{"formula": "Ti₆CN₂", "sg": "P4₂/mnm", "case": "dilute Sc solute", "xc": "r²SCAN", "enthalpy of solution of Sc substituting for Ti [eV]": 0.52, "E_sol(Sc_Ti) at the solubility limit [eV]": 0.59, "relaxation volume of Sc on the Ti site [Å3]": 4.7}